First-principles data

Calculations on Cmcm YGe(001) on Fm-3m AgCl(100) with r2SCAN+rVV10 with HSE06 band edges (remark: this method failed a lab check: a barrier's change between two metals on one substrate) yield a barrier height ΦBn of -0.02 eV and a barrier height ΦBp of 2.37 eV.

With r2SCAN+rVV10, we obtain for a Pm-3m HfRu (100)/R-3m Ba3Nb2O8 (01-12) stack (remark: this method failed a lab check: work of separation) a work of separation of 1.43 J/m².

Calculations on the Cr3Ge–SiGe (110) interface with r2SCAN with HSE06 band edges yield a barrier height ΦBn of 0.69 eV and a barrier height ΦBp of 0.34 eV.

With r2SCAN+rVV10, we obtain for P-4m2 AlGaAs2(100) [zincblende (110)] on P-4m2 InGaAs2(100) [zincblende (110)] a work of separation of 1.73 J/m², a shortest interatomic distance across the interface of 2.46 Å and an interfacial dipole step Δ_dip of -0.07 eV.